Simulation summary

According to r2SCAN, orthorhombic CaRhGa2 in #63 has a width of the hyperbolic region of 0.00 eV and an average interband ε₂ between 800 and 2500 nm of 30.
At the r2SCAN level, NpV2PoO8 in Imm2 shows a ΔHf of -2.5 eV per atom.
According to r2SCAN, VRuIrGa in F-43m has a magnetization of 0.22 T and a spin polarization P at the Fermi energy of 98 %.
According to r2SCAN, triclinic KAuF5 in #2 has a ΔHf of -1.8 eV per atom.
According to r2SCAN+rVV10, tetragonal Ba2Au3InSb4 in #115 has a density of states at the Fermi energy of 0.28 per eV per atom.
At the r2SCAN+rVV10 level, beta-PbO in #57 shows a hole density-of-states effective mass of 8.3 m_0, a hole effective density of states (Nv) at 300 K of 6e+20 cm^-3 and a ΔE(VB1–VB2) of 0.06 eV.
At the r2SCAN level, tetragonal La6InBi in #123 shows a reflectivity for light of wavelength 450 nm of 52 %, a reflectivity for light of wavelength 550 nm of 59 %, a reflectivity for light of wavelength 633 nm of 66 % and a reflectivity for light of wavelength 650 nm of 67 %.
At the r2SCAN+rVV10 level, monoclinic ordered PtTe1.5S0.5 in #12 shows an interband contribution to ε2 at 3 eV of 12 and an interband contribution to ε2 at 5 eV of 5.6.
At the r2SCAN+rVV10 level, monoclinic La6Sb2As3Te in #12 shows an elastic stiffness constant C46 of -9.9 GPa.
At the r2SCAN level, tetragonal CaZr4Rh5 in #123 shows a minimum Zr–Rh interatomic distance of 2.70 angstrom and a minimum Ca–Rh interatomic distance of 3.17 angstrom.
At the r2SCAN level, hexagonal Y2In in #194 shows a n(Y 4d) per atom summed over filled states of 2.0, an Y 4d-band center vs. EF (occupied states) of -1.37 eV, a n(In 5s) per atom summed over filled states of 1.2, an In 5s-band center vs. EF (occupied states) of -5.66 eV, a n(In 5p) per atom summed over filled states of 2.6 and an In 5p-band center vs. EF (occupied states) of -1.62 eV.
At the r2SCAN+rVV10 level, K2Cr2SiSe6 in C2/m shows an a-axis hole mass mh,a of 0.59 m_0, a mh* along b of 0.70 m_0 and an effective hole mass along the ab-plane normal of 31 m_0.
According to r2SCAN, tetragonal Zr5RhZn4 in #123 has a worst-axis resistivity scaling figure of merit ρ0 × λ of 41.3 ×10⁻¹⁶ Ω m².
At the r2SCAN level, V2Mn3Ga3 in Immm shows an average Bader volume of V of 12.1 Å^3, an average Bader volume of Mn of 13.3 Å^3 and an average Bader volume of Ga of 16.2 Å^3.
At the r2SCAN+rVV10 level, triclinic C12H32O22Yb2 in #2 shows a magnetization of 0.041 T.
According to r2SCAN, tetragonal KCoOsP2 in #119 has a density of states at the Fermi energy of 0.33 per eV per atom.
According to r2SCAN+rVV10, tetragonal Cs2KNp2S7 in #139 has a density of states at the Fermi energy of 0.18 per eV per atom.
At the r2SCAN level, hexagonal LaNi4Al6 in #187 shows a L* of 78, a CIE 1976 a* coordinate of 2, a CIELAB b* of 6 and a chroma in the CIE L*a*b* colour space of 7.
At the r2SCAN+rVV10 level, orthorhombic CsAgNpS3 in #63 shows an elastic stiffness constant C44 of 17.4 GPa, an elastic stiffness constant C55 of 28.1 GPa and an elastic stiffness constant C66 of 17.3 GPa.
At the r2SCAN level, tetragonal NaLiBaGeS4 in #82 shows a ΔHf of -1.4 eV per atom.
According to r2SCAN, cubic NbMnFe4 in #216 has a distance between nearest iron atoms of 2.39 angstrom, a minimum Mn–Fe interatomic distance of 2.82 angstrom and a minimum Nb–Fe interatomic distance of 2.82 angstrom.
At the r2SCAN level, orthorhombic V3CrAl2 in #65 shows a shear modulus G of 77.2 GPa, a Young's modulus of 187 GPa, a transverse contraction ratio of 0.21, a volumetric mass density of 5.02 g/cm³, a bulk modulus of 106 GPa and an AU of 0.93.
According to r2SCAN+rVV10, rhombohedral Rb3Ce3MgS8 in #166 has a computed Eg of 0.0 eV.
According to r2SCAN+U, trigonal YCr(PO4)2 in #164 has an average Bader charge of Y of 2.36 e, an average Bader charge of Cr of 2.02 e, an average Bader charge of P of 3.91 e and an average Bader charge of O of -1.52 e.